Task: estimate the PBEsol result for La2Nb3O9 (Imma).
Answer: cell volume per atom 13.6 Å^3/atom

Task: estimate the HSE06 result for BeSnSiO5 (P21/m).
Answer: calculated minimum direct band gap 4.93 eV and calculated band gap with SOC 4.89 eV